Computed values

BNb4PTe2 (space group P-3m1), ε_biax = +0.75% in the (0001) plane by PET-OMat-S (machine-learned potential) -> energy relative to the unstrained structure 1.439 meV per atom, mean in-plane stress (negative in compression) 1.716 GPa
CdHgS2 (space group P4/mmm) by PET-MAD-S 1.6 (machine-learned potential) -> ΔHf -0.42 eV per atom
Br3K2 (space group R-3c) by PBEsol -> mean atomic volume 35.1 Å³/atom
CaGeO6ScSr (space group F-43m) by PBE (remark: doubtful: it includes the strain energy of another functional's geometry) -> ΔHf -2.53 eV per atom
CdS2SeZn2 (space group P3m1), ε_biax = -1.2% in the (0001) plane by PBE+D3(BJ) -> hole eff. mass (directional harmonic avg.) 0.352 m₀
Al3AsPSb (space group Cm) by PBE+D4 -> softest optical mode frequency at q = 0 (negative if unstable) 75.78 cm^-1
ordered W0.5Mo0.5S2 (space group P-6m2), biaxially strained by +3% in the (0001) plane, cell otherwise fixed by GFN1-xTB (tight binding) (remark: doubtful: it relaxed to a cell whose proportions differ from the given one's by over 8%) -> hole eff. mass (directional harmonic avg.) 0.687 m₀, energy relative to the unstrained structure 20.11 meV per atom, mean in-plane stress (negative in compression) 5.858 GPa
ordered Hf0.5Ti0.5N (space group P4/mmm) by PET-OMat-S (machine-learned potential) -> Voigt–Reuss–Hill shear modulus 140.8 GPa, isotropic Young's modulus in the Voigt–Reuss–Hill (VRH) scheme 358.0 GPa, second-order elastic constant C11 443.0 GPa, second-order elastic constant C12 208.6 GPa, second-order elastic constant C13 130.1 GPa, second-order elastic constant C33 527.0 GPa
BiSe4V (space group P-6m2) by PBE+D3(BJ) -> a-axis length 3.501 Å, cell length c 12.99 Å, crystallographic density Dx 6.934 g/cm³, avg. NN distance rNN 2.713 Å, shortest center-to-vertex distance in the Se coordination polyhedron 2.540 Å, maximum distance from Se to its first-shell neighbors 2.886 Å
ordered Hf0.25Zr0.75O2 (space group P-4m2) by MACE-MPA-0 (machine-learned potential) -> ΔHf -3.54 eV per atom
C5Hf2Mo2Nb2 (space group Cm), ε_biax = -0.8% in the (001) plane by r2SCAN -> density of electronic states g(E) within roughly 0.4 eV on either side of the Fermi level 0.333 states/eV per atom, energy relative to the unstrained structure 2.484 meV per atom, mean in-plane stress (negative in compression) -3.983 GPa
Al2O3 (space group R3m) by rigid-ion Morse (force field) -> energy difference ΔE with respect to the C2/m phase 88.31 meV per atom
Ga2In2AsSb3 (space group Pm) by optB88-vdW -> ΔHf -0.13 eV per atom
In4SSeTe2 (space group Fmm2), at p = 1 GPa by PBE -> computed bandgap energy 0.00 eV
Cd6S3SeTe2 (space group P3m1), biaxially strained by +3% in the (11-20) plane, cell otherwise fixed by PBEsol -> energy relative to the unstrained structure 18.36 meV per atom, mean in-plane stress (negative in compression) 3.306 GPa
B2O6PbSn (space group R-3) by PBE -> ΔHf -1.94 eV per atom
Zn7S4Se3 (space group R3m) by PBEsol+D3(BJ) -> me* 0.15 m₀
Be2HgS3 (space group P63mc) by PBE -> me* 0.24 m₀
N8Si3Zr3 (space group R3) by TPSS -> me* 1.08 m₀
BePbN2 (space group P-6m2) by PBE+D3(BJ) (remark: doubtful) -> density of electronic states g(E) within roughly 0.2 eV on either side of the Fermi level 0.263 states/eV per atom
FeMnCuNi (space group Pmmm) by PBE (remark: not the ground state) -> net magnetic moment μ 1.57 μB per atom
ordered Hf0.5Zr0.5O2 (space group I41/a) by PBEsol -> mean atomic volume 11.0 Å³/atom
BiSbTe4 (space group C2/m) by PBE -> density of electronic states g(E) within roughly 0.4 eV on either side of the Fermi level 0.620 states/eV per atom
Pd3Pt5 (space group I4/mmm) by PBE -> mean atomic volume 15.5 Å³/atom